First-principles data

At the WC level, the (110) face of CrMn2Si (P4/mmm) (5.9-Å-thick slab) (remark: doubtful) shows an electronic density of states near the Fermi level (within about 0.2 eV) of 0.829 states/eV per atom, a spin polarization ratio near the Fermi energy of -61.91 % and a largest local spin magnetic moment μ_spin of 1.887 μB.
At the r²SCAN level, the (100) face of Ca2Pd6Sb (C2/m) (14.2-Å-thick slab) shows an electronic density of states near the Fermi level (within about 0.2 eV) of 0.454 states/eV per atom.
At the r2SCAN+SOC level, the (110) face of Nb4W3Mo4 (C2/m) (4.4-Å-thick slab) shows an electronic density of states near the Fermi level (within about 0.2 eV) of 1.071 states/eV per atom.
At the PBEsol level, the (10-11) face of BaFe2H6 (P6/mmm) (12.3-Å-thick slab) shows an electronic density of states near the Fermi level (within about 0.2 eV) of 0.257 states/eV per atom, a spin polarization ratio near the Fermi energy of -36.62 % and a largest local spin magnetic moment μ_spin of 2.374 μB.
According to r²SCAN, the (100) face of Ag3CuIn (Pnma) (10.5-Å-thick slab) has an electronic density of states near the Fermi level (within about 0.2 eV) of 0.299 states/eV per atom.
At the v2-sregTM level, Ta5Mo (P4/mmm) shows an electronic density of states near the Fermi level (within about 0.2 eV) of 1.152 states/eV per atom.
According to HSE06, the (100) face of HfCuGe2 (P4/nmm) (3.8-Å-thick slab) has an electronic density of states near the Fermi level (within about 0.2 eV) of 0.314 states/eV per atom.
According to BLYP, the (11-20) face of GeSi6C (R3m) (5.5-Å-thick slab) (remark: doubtful) has an electronic density of states near the Fermi level (within about 0.2 eV) of 0.283 states/eV per atom.
According to r2SCAN+rVV10, the (10-10) face of HfNi3Ge2 (P6_3/mmc) (10.5-Å-thick slab) has an electronic density of states near the Fermi level (within about 0.2 eV) of 0.565 states/eV per atom.
At the PBEsol level, the (110) face of Fe5Pt4Ni (Pmmm) (8.6-Å-thick slab) shows an electronic density of states near the Fermi level (within about 0.2 eV) of 0.911 states/eV per atom, a spin polarization ratio near the Fermi energy of -54.36 % and a largest local spin magnetic moment μ_spin of 3.067 μB.
According to HSE06, Pt2Ag3 (I4/mmm) has an electronic density of states near the Fermi level (within about 0.2 eV) of 0.304 states/eV per atom.
At the PBEsol level, the (11-20) face of Ru3CuAl2 (P-3m1) (8.4-Å-thick slab) shows an electronic density of states near the Fermi level (within about 0.2 eV) of 1.070 states/eV per atom.
According to r²SCAN, the (110) face of V4W3Mn (P4/mmm) (6.4-Å-thick slab) has an electronic density of states near the Fermi level (within about 0.2 eV) of 1.085 states/eV per atom.
At the PBEsol+SOC level, MnRh2Ga (Fm-3m) shows an electronic density of states near the Fermi level (within about 0.2 eV) of 0.646 states/eV per atom, a largest local spin magnetic moment μ_spin of 3.417 μB and a magnitude of the largest atomic orbital magnetic moment of 0.033 μB.
At the PBEsol level, Mn3Ni (P6_3/mmc) shows an electronic density of states near the Fermi level (within about 0.2 eV) of 0.661 states/eV per atom.
At the PBEsol level, the (001) face of InSn (Pmmn) (13.4-Å-thick slab) shows an electronic density of states near the Fermi level (within about 0.2 eV) of 0.407 states/eV per atom.
At the HISS level, a (010) thin film of LaRu2B2 (roughly 9 angstroms thick) shows an electronic density of states near the Fermi level (within about 0.2 eV) of 0.318 states/eV per atom.
At the HSE06 level, the (001) face of MnAlSi (P4/nmm) (17.1-Å-thick slab) shows an electronic density of states near the Fermi level (within about 0.2 eV) of 0.293 states/eV per atom, a spin polarization ratio near the Fermi energy of 3.53 % and a largest local spin magnetic moment μ_spin of 3.336 μB.
At the HSE06 level, the (110) surface of MgNi2Ga (P4/mmm) (8.3 Å film) (remark: doubtful) shows an electronic density of states near the Fermi level (within about 0.2 eV) of 0.334 states/eV per atom.
At the rev-vdW-DF2 level, the (010) face of La2GaAl5 (Amm2) (13.2-Å-thick slab) (remark: doubtful) shows an electronic density of states near the Fermi level (within about 0.2 eV) of 0.522 states/eV per atom.
At the rev-vdW-DF2 level, the (110) face of Zr2AsN (P4/mmm) (5.0-Å-thick slab) shows an electronic density of states near the Fermi level (within about 0.2 eV) of 0.513 states/eV per atom.
At the TASK level, the (101) surface of Co2Fe (I4/mcm) (6.8 Å film) shows an electronic density of states near the Fermi level (within about 0.2 eV) of 0.794 states/eV per atom, a spin polarization ratio near the Fermi energy of -67.13 % and a largest local spin magnetic moment μ_spin of 3.174 μB.
At the HSE06 level, the (001) surface of NbCoAl (Pnma) (10.9 Å film) shows an electronic density of states near the Fermi level (within about 0.2 eV) of 0.501 states/eV per atom.
At the HSE06 level, Nb4VRu (P4/mmm) shows an electronic density of states near the Fermi level (within about 0.2 eV) of 0.730 states/eV per atom.
At the MGGAC level, an atomically thin sheet of In2Sb2S3Te3 (Pm) (2 layers thick) shows an electronic density of states near the Fermi level (within about 0.2 eV) of 0.151 states/eV per atom.
At the optB88-vdW level, the (110) face of ScAg8 (I4/mmm) (12.2-Å-thick slab) shows an electronic density of states near the Fermi level (within about 0.2 eV) of 0.504 states/eV per atom.
According to PBEsol, CaSn2Bi2 (Cmcm) (remark: doubtful) has an electronic density of states near the Fermi level (within about 0.2 eV) of 0.399 states/eV per atom.
According to optPBE-vdW, the (10-10) face of MgScNi (P-62m) (12.1-Å-thick slab) has an electronic density of states near the Fermi level (within about 0.2 eV) of 0.894 states/eV per atom.
At the PBEsol level, the (11-20) face of Zr3NbAl2C2 (P3m1) (4.8-Å-thick slab) shows an electronic density of states near the Fermi level (within about 0.2 eV) of 0.712 states/eV per atom.
According to HSE06, Hf6PtSe2 (P-62m) has an electronic density of states near the Fermi level (within about 0.2 eV) of 0.368 states/eV per atom.
At the r²SCAN level, Co3Ag (P-6m2) shows an electronic density of states near the Fermi level (within about 0.2 eV) of 0.795 states/eV per atom, a Fermi velocity averaged over the Fermi surface of 3.304 10⁵ m/s, a spin polarization ratio near the Fermi energy of -66.59 %, a G_Hill of 61.81 GPa, an aggregate Young's modulus Y (VRH) of 164.9 GPa and an elastic stiffness coefficient c11 of 265.5 GPa.
According to PBEsol, Ti5Sn (Cmmm) has an electronic density of states near the Fermi level (within about 0.2 eV) of 1.222 states/eV per atom.